Computed values

Crystal & Case & Functional & Remark & Result \\
\hline
(101) surface of α-cristobalite SiO2 with a single-silanol density of 4.9 nm⁻² & surface O atom (bonded to Si, and to Hf of the adsorbate; 0.2 Å below the adsorbate-free surface's top heavy atom) beside the adsorbed product of the step O-Hf(C5H5)(NMe2)2* + O3 → O-Hf(C5H5)(NMe2)(NMeCH2-OOOH)* (earlier: HfCp(NMe2)3 binds at O-H and loses NMe2 as HNMe2), coverage 0.61 per nm² & HSE06 ΔSCF on r²SCAN+rVV10 geometries & its lab check passed, but had no case like this; the product may have lower forms & O 1s core-electron binding energy (CEBE) from the adsorbate-free substrate's vacuum level on a scale anchored to one measured line 536.64 eV; oxygen 1s core-electron binding energy shift (ΔCEBE) from the same level in the substrate -1.31 eV \\
clean α-Al2O3(0001) surface & surface O atom (bonded to 3 Al, and to Si of the adsorbate; 0.1 Å below the adsorbate-free surface's top heavy atom) beside reacted SiH2Cl2 (split into SiH2 (on O) and 2 × Cl (on Al)), coverage 0.73 per nm² & PBEsol ΔSCF on r²SCAN+rVV10 geometries & its lab check passed, but had no case like this; other products may be lower & O 1s core-electron binding energy (CEBE) from the adsorbate-free substrate's vacuum level on a scale anchored to one measured line 536.78 eV; oxygen 1s core-electron binding energy shift (ΔCEBE) from the same level in the substrate 1.31 eV \\
fluorinated (-111) surface of monoclinic HfO2 with 18.3 F atoms per nm² & O atom (bonded to C; one of 5 alike) of intact adsorbed Mo(CO)6, coverage 0.76 per nm² & r²SCAN ΔSCF on r²SCAN+rVV10 geometries & its lab check passed, but had no case like this; the surface is metastable, as it has a lower form; a bond of the surface opens & O 1s core-electron binding energy (CEBE) from the adsorbate-free substrate's vacuum level on a scale anchored to one measured line 539.67 eV; oxygen 1s core-electron binding energy shift (ΔCEBE) from the same level in the substrate 1.84 eV; initial-state part of BE(O 1s) − BE(substrate O 1s) 1.07 eV; O 1s final-state shift vs. the substrate line 0.77 eV \\